Calculated properties

compound	space group	method	calculated excess of the least direct gap over the band gap by G0W0, before the exciton [eV]
BaSnS2	P21/c	G₀W₀@r2SCAN	0.14
TlThF5	P21/c, monoclinic	G₀W₀@r2SCAN	0.02
ZnCN2	I-42d, tetragonal	G₀W₀@r2SCAN	0.43
ZnIn2SnO6	R3	G₀W₀@r2SCAN	0.06
CaSnTeO6	P312, trigonal	G₀W₀@r2SCAN	0.29
RbTlO2	R-3m, rhombohedral	G₀W₀@r2SCAN	0.12
Zn3Ta2O8	C2/c, monoclinic	G₀W₀@r2SCAN	0.05
ScAlN2	Pmc21, orthorhombic	G₀W₀@r2SCAN	0.08
Al4C2SeS	P3m1, trigonal	G₀W₀@r2SCAN	0.64
beta-GaO(OH)	-	G₀W₀@r2SCAN	0.00
Zn2Ti3O8	P63mc, hexagonal	G₀W₀@r2SCAN	0.08
Ba4Zr3O10	I4/mmm, tetragonal	G₀W₀@r2SCAN	0.23
ilmenite-type ZnTiO3	R-3, rhombohedral	G₀W₀@r2SCAN	0.02
alpha-CaAlF5	C2/c, monoclinic	G₀W₀@r2SCAN	0.00
MgHg3S4	I-42m, tetragonal	G₀W₀@r2SCAN	0.00
Bi2Ga4O9	Pbam	G₀W₀@r2SCAN	0.02
β-Ca3N2	-	G₀W₀@r2SCAN	0.08
MgAl2GeN4	Pmn21, orthorhombic	G₀W₀@r2SCAN	0.00
MgAl2S4	R-3m, rhombohedral	G₀W₀@r2SCAN	0.15
TeSO5	P-1, triclinic	G₀W₀@r2SCAN	0.02
CdAl4Sb4S	Cm, monoclinic	G₀W₀@r2SCAN	0.00
Ag2TiO3	C2/c, monoclinic	G₀W₀@r2SCAN	0.00
GaAlN2	Pmc21, orthorhombic	G₀W₀@r2SCAN	0.00
In2AlN3	Cmc21	G₀W₀@r2SCAN	0.00